{"formula": "GaAl₃P₃Sb", "sg": "Pmm2", "xc": "OFR2", "V/N [Å³ per atom]": 22.3}